DFT results

crystal & symmetry & case & measured & theory & result \\
\hline
AlMoIrRh & Pmmm & - & - & DFT-HSE06 & volume 14 Å³ per atom \\
Cd$_{2}$BiPS$_{6}$ & Cmc2$_{1}$, no. 36 & - & - & DFT-HSE06 & calculated smallest direct gap 1.937 eV \\
AgInCdSiSe$_{4}$ & I-4, no. 82 & - & - & DFT-PBEsol & volume 28 Å³ per atom \\
Ba$_{4}$BiI$_{5}$ & Immm, no. 71 & - & - & DFT-r2SCAN & formation energy -2.0 eV per atom \\
Bi$_{2}$Si$_{3}$O$_{9}$ & P6$_{3}$/m, no. 176 & +2.4% axial strain in the [1-100] direction & - & DFT-r2SCAN & mean electron effective mass 0.89 electron masses \\
La$_{2}$AsN & P4/mmm, no. 123 & +2.4% axial strain in the [110] direction & - & r²SCAN+D3(BJ) & energy relative to the unstrained cell 6.944 meV/atom; uniaxial stress, positive in tension 3.706 GPa \\
Bi$_{2}$PbO$_{5}$ & Cmc2$_{1}$, no. 36 & - & - & DFT-PBEsol & onset of strong absorption (10 per μm) 1.957 eV; reflectance at 589 nm 27.65 %; refractive index at 589 nm 3.058; extinction coefficient at 589 nm 0.662; refractive index at 193 nm 2.273; extinction coefficient at 193 nm 1.881 \\
Cr$_{2}$NiAu & P4/mmm, no. 123 & uniaxial strain ∥ [110]: +2.4%, transverse dimensions constant & - & DFT-r2SCAN & net magnetic moment 0.0 μB per atom \\
TiPd$_{2}$CoSi$_{4}$ & Pm, no. 6 & - & - & PET-OMat-S (machine-learned potential) & volume 14 Å³ per atom \\
Sn$_{2}$MnSe$_{3}$S$_{3}$ & Cm, no. 8 & - & - & DFT-r2SCAN & net magnetic moment 0.3 μB per atom \\
Zn7MgSe7Te & P3m1 & - & - & PET-OMAD-S (machine-learned potential) & elastic constant C44 19.28 GPa; Poisson's ratio (Hill average) 0.319; longitudinal speed of sound in a polycrystal 4.149 km/s; transverse speed of sound in a polycrystal 2.141 km/s; elastic Debye temperature 249.0 K \\
Nb$_{2}$AlC & P6$_{3}$/mmc, no. 194 & at the lattice parameters of Zr$_{2}$AlC & unstrained Nb2AlC (MAX phase, P63/mmc): band gap 0 eV (a metal, no gap) & optB86b-vdW & calculated band gap 0.0 eV \\